SevenNet-0 (machine-learned potential) predicts that monoclinic Zn2Al2Au2Sc3 (#8) has a G_Hill of 23.39 GPa, a VRH-averaged elastic modulus E of 64.59 GPa, a ν_VRH of 0.381, an isotropic aggregate VP of 4.111 km s⁻¹, an aggregate shear-wave velocity VS of 1.805 km s⁻¹ and a Debye temperature from elastic constants of 230.1 K.
rVV10 gives HfReSe3Te (Pm) a mean density of states in a window of roughly ±0.4 eV centred on EF of 0.652 states/eV per atom.
mBEEF predicts that rhombohedral Cd2Pb3Se5 (#166) (remark: doubtful: it includes the strain energy of another functional's geometry) has a formation energy from the elements of -0.5 eV/atom.
HSE predicts that YbPd2Pt (P4/mmm) (+0.8% biaxial strain in the (001) plane) has a calculated E_gap of 0.0 eV.
M05 gives rhombohedral PbRaCl6 (#148) (at the lattice parameters of RaSnCl6) a calculated minimum direct band gap of 3.871 eV.
r2SCAN+D3(BJ)+SOC gives ScSiTe3 (P-31m) a formation energy from the elements of -0.8 eV/atom.
HSE gives ZrB12 (Fm-3m) a mean density of states in a window of roughly ±0.4 eV centred on EF of 0.086 states/eV per atom.
GGA-PBEsol gives tetragonal CdFe2Ti (#123) (remark: doubtful) a formation energy from the elements of 0.1 eV/atom.
MACE-MPA-0 (machine-learned potential) gives orthorhombic CrVAs2 (#26) a V/N of 15 Å³/atom.
r²SCAN gives hexagonal SnHf4C3 (#194) a mean density of states in a window of roughly ±0.4 eV centred on EF of 0.230 states/eV per atom.
LDA predicts that tetragonal Cu2PdFe (#119) (spiral order, spins rotating in 120° steps) has a magnetic moment per atom of 0.0 μB/atom.
EAM (force field) gives monoclinic Cu3Au2 (#12) a lowest zone-center optical phonon frequency (negative if imaginary) of 87.40 cm-1.
GGA-PBEsol predicts that monoclinic CdCu2SiSe2Te2 (#5) has a calculated minimum direct band gap of 0.315 eV.
r2SCAN+D3(BJ) gives monoclinic TiSn2Te6 (#12) (remark: doubtful: it includes the strain energy of another functional's geometry) a formation energy from the elements of -0.3 eV/atom.
LDA+U+SOC predicts that tetragonal In5RhHf (#123) has a mean density of states in a window of roughly ±0.2 eV centred on EF of 0.423 states/eV per atom.
r2SCAN+rVV10 gives CoCl3 (C2/m) a V/N of 20 Å³/atom.